First-principles data

LDA gives beta-gallium(II) selenide [P6$_3$/mmc] an elastic constant C$_{33}$ of 34.03 GPa, an elastic constant C$_{44}$ of 7.74 GPa and an isotropic Poisson ratio (VRH) of 0.258.